Computed values

crystal & case & functional & remark & ⁷¹Ga C_Q [MHz] \\
\hline
amorphous phase of InGaZnO$_4$ (3 K/ps quench) & Ga atom (bonded to 4 O at 1.81 to 1.89 Å), melt-quench model no. 4, without defects & r2SCAN with semicore states & such values missed their lab check; a learned potential made the glass & 16.0 \\